Computed values

compound  space group  system  expt.  method  remark  result
HfNb₂Ge (hafnium niobium germanide)  Cmcm  -  -  r²SCAN  -  ΔEf -0.49 eV atom⁻¹
Al₃As₂Sb  Pm  neutral point defect V_Sb (site 1 of 2), 48-atom host supercell, chemical potentials taken from the elemental phases  -  HSE06  -  formation energy 3.46 eV
chalcopyrite SnZnP₂  I4̄2d  point defect Mg_Zn, substitution level 1/8  undoped SnZnP2 (chalcopyrite, I-42d): band gap 1.45 eV  HSE06  -  theoretical maximum gap around the Fermi energy 1.732 eV; theoretical gap between the highest occupied and lowest unoccupied levels 1.732 eV
intermetallic Sr₂Zn₂In₅Ga  Amm2  -  -  PBEsol  -  ΔEf -0.35 eV atom⁻¹
Ti₆VSb₂ (titanium vanadium antimonide)  P6̄2m  -  -  PBEsol+DMFT  -  long-time d-shell moment in the paramagnet (maximum over sites) 0.209 Bohr magnetons; largest instantaneous d-shell moment m_inst 1.895 Bohr magnetons
Na₃TaS₄ (sodium tantalum sulfide)  I4̄2m  (1 0 0) slab, 9.2-Å-thick slab  -  PBEsol  -  surface formation energy 0.40 J m⁻²
KTaO₃ (potassium tantalum oxide)  P4mm  -  KTaO3 (perovskite, Pm-3m): band gap 3.6 eV  WC  -  theoretical energy gap 2.10 eV
intermetallic CaLaIr  Pnma  point defect Sr_Ca, substitution level 1/8  -  r²SCAN  -  ΔE_sub 0.18 eV
In₈Te₄Se₃S  P3m1  point defect Sb_Te (site 1 of 4), substitution level 1/12  -  r2SCAN+D3(BJ)  -  ΔE_sub 1.50 eV
AuPS₂  Pm  two-dimensional structure, layer count 2  -  rev-vdW-DF2  -  energy of cleavage 0.36 J m⁻²
Mg₂CdZnO₄ (magnesium cadmium zinc oxide)  P4̄m2  neutral point defect V_Zn, 32-atom simulation cell  -  PBEsol+SOC  -  total spin magnetic moment of the cell 1.997 Bohr magnetons; largest atomic spin magnetic moment 0.378 Bohr magnetons; max. abs. orbital moment on a single atom 0.001 Bohr magnetons
SrMn2C2  I4/mmm  (100) surface, 3.5 Å film  -  optB88-vdW  -  work function Φ 3.81 eV
Ba2CaRuO6  I4/m  neutral O vacancy (site 1 of 2), 30-atom cell  -  PBEsol  not the ground state  average displacement of first-nearest-neighbor atoms away from the defect site 0.139 angstrom; maximum atomic displacement in the host lattice 0.285 angstrom
Hf₂Ta₂V₃C₇ (hafnium tantalum vanadium carbide)  R3̄m  point defect Zr_Ta, x_Zr = 25%  -  BLYP  -  DOS near EF (about ±0.4 eV) 0.415 states/eV per atom
VRh6Ga  P4/mmm  neutral Rh vacancy (next to 8 Rh and 4 V), 32-atom cell  -  HSE06  -  DOS near EF (about ±0.4 eV) 0.537 states/eV per atom
Cu2C2N2SeS  Pm  -  -  PBEsol+U  doubtful: it includes the strain energy of another functional's geometry  mixing enthalpy with respect to R3m CuCNS and R3m CuCNSe 1.695 meV atom⁻¹
Rh₄Zn₃Sb (rhodium zinc antimonide)  I4/mmm  point defect Pb_Sb, substitution level 1/4  -  MS1  doubtful: it includes the strain energy of another functional's geometry  ΔE_sub 1.41 eV
Nb₂VWC₃ (niobium vanadium tungsten carbide)  R3m  neutral point defect W_V, 28-atom host supercell, chemical potentials taken from the elemental phases  -  HSE06  doubtful: it includes the strain energy of another functional's geometry  formation energy 0.65 eV
intermetallic NiAuSn₆  R3̄  -  -  PET-OMat-S (machine-learned potential)  -  elastic modulus C44 20.82 GPa; Poisson's ratio (Voigt–Reuss–Hill average) 0.369; isotropic aggregate VP 3.119 km s⁻¹; transverse acoustic velocity vT in polycrystalline form 1.419 km s⁻¹; elastic-constant Debye temperature TD 163.9 K
La3CuGeS7  P63  Cl substituting for S (site 2 of 3), 1 in 14  undoped La3CuGeS7 (hexagonal, P63): band gap 2.57 eV (approximate value)  HSE06  -  theoretical maximum gap around the Fermi energy 2.287 eV; theoretical gap between the highest occupied and lowest unoccupied levels 0.000 eV
intermetallic Ag₁₀Au₂AlSn₃  Pmm2  long dopant–dopant distance  -  WC  doubtful  DOS near EF (about ±0.4 eV) 0.279 states/eV per atom
Ag₂AlF₅ (silver aluminum fluoride)  Immm  -  -  HSE06  -  theoretical energy gap 3.67 eV
chalcopyrite InAgSe₂  -  point defect W_In, substitution level 1/8  -  TASK  doubtful  total spin magnetic moment of the cell 1.074 Bohr magnetons; largest atomic spin magnetic moment 0.892 Bohr magnetons
MgCdCu3Si  P63mc  -  -  r²SCAN  -  ΔEf -0.14 eV atom⁻¹
Ba₂LaTaO₆ (barium lanthanum tantalum oxide)  C2/m  point defect S_O (4-fold site), x_S = 4.17%  -  HSE06  -  lattice parameter along the a axis 10.66 angstrom; cell parameter along the b axis 6.175 angstrom; c lattice constant 6.226 angstrom; mean dopant–nearest-neighbour distance 2.486 angstrom; atomic volume change ΔΩ/Ω0 2.366 %
Sn₄SbP₂  R3̄m  -  -  HISS  -  theoretical energy gap 0.00 eV
Ni2GeO4  Fd-3m  Sb substituting for Ni, 1 in 8  -  r2SCAN+rVV10  -  theoretical maximum gap around the Fermi energy 1.053 eV; theoretical gap between the highest occupied and lowest unoccupied levels 0.000 eV
intermetallic MgSc₃Zn  Cmcm  -  -  PBEsol  -  elastic-constant Debye temperature TD 385.2 K
Zn₂Ba₄N₂AsP  Pm  -  -  PET-OMat-S (machine-learned potential)  -  V/N 26.4 Å³/atom
FeAl₃Si₂ (iron aluminum silicide)  I4cm  neutral point defect V_Fe, 24-atom simulation cell  -  mBEEF  -  DOS near EF (about ±0.4 eV) 0.317 states/eV per atom
La9Ga4  I4/m  -  -  HSE06  -  DOS near EF (about ±0.4 eV) 0.737 states/eV per atom
Tl₃AsS₃  R3m  point defect P_As, doped at 1 in 4, biaxially strained by +1.6% in the (0001) plane  -  PBEsol  -  lattice parameter along the a axis 9.598 angstrom; c lattice constant 6.789 angstrom; average distance from the impurity site to the 3 nearest atoms 2.123 angstrom; atomic volume change ΔΩ/Ω0 -0.854 %